First-principles data

| Crystal | Symmetry | Case | Functional | Remark | Ionization potential [eV] |
|---|---|---|---|---|---|
| Al3AsSb2 | Imm2, orthorhombic | (010) slab, t_film = 6.4 Å | PBE+D3(BJ) | - | 5.1 |
| WS2 | - | sheet | HSE06 | - | 6.1 |
| SnGeSi | C2/m, monoclinic | (100) slab, H-terminated 6.2 Å slab | r2SCAN | - | 4.8 |
| InTeI | P2_1/c, monoclinic | isolated sheet, thickness 1 layer | HSE06@PBE | - | 6.6 |
| wurtzite MgS | - | (10-10) slab, t_film = 7.0 Å | HSE06@PBE | - | 7.2 |
| Al2NP | R3m, rhombohedral | (11-20) slab, t_film = 8.6 Å | HSE06 | - | 5.4 |
| HfTiO4 | C2/m | (100) surface, 15.1 Å film | RPBE | - | 5.6 |
| MgIn2Se4 | R-3m, rhombohedral | isolated sheet, thickness 1 layer | rev-vdW-DF2 | - | 5.5 |
| In5GaSe6 | Cm, monoclinic | isolated sheet, 2-layer stack | PBE+D3(BJ) | doubtful | 5.5 |
| Li2O | Fm-3m, cubic | (111) slab, t_film = 16.0 Å | PBE+D3 | - | 4.1 |
| BaSrCl4 | P4/mmm | (101) surface, 16.3 Å film | PBEsol+D3 | - | 7.0 |
| ZnSnBi2 | R3m, rhombohedral | (11-20) slab, t_film = 4.6 Å | PBEsol | - | 4.4 |
| SiC2 | P-3m1, trigonal | (11-20) slab, t_film = 4.4 Å | r2SCAN | - | 4.9 |
| θ-Al2O3 | - | (001) slab, t_film = 11.0 Å | PBE | - | 6.6 |
| Na2SO4-V | - | (010) slab, t_film = 9.8 Å | PBEsol | - | 6.6 |
| α-Li3N | - | (11-20) slab, t_film = 12.6 Å | PBE+D3 | - | 3.6 |
| InGaS2 | R3m, rhombohedral | isolated sheet, 2-layer stack | r2SCAN+D3(BJ) | doubtful | 5.9 |
| diamond cubic Si | Fd-3m, cubic | (110) slab, H-terminated 17.4 Å slab | HSE06 | - | 5.0 |
| Ga2AsSb | P3m1, trigonal | (11-20) slab, t_film = 4.2 Å | r2SCAN | - | 5.5 |
| Ge7C | P3m1 | (11-20) surface, 9.5 Å film | r2SCAN | - | 4.7 |
| MoSSe | P-3m1, trigonal | isolated sheet, 4-layer stack | r2SCAN+rVV10 | - | 5.5 |
| Zn3S2Se | R3m, rhombohedral | (11-20) slab, t_film = 7.7 Å | HSEsol | - | 6.7 |
| w-BN | P63mc | (10-10) surface, 4.4 Å film | PBE | - | 5.7 |
| Sn2S3Se | Pm, monoclinic | isolated sheet, 2-layer stack | PBE+D3(BJ) | - | 6.2 |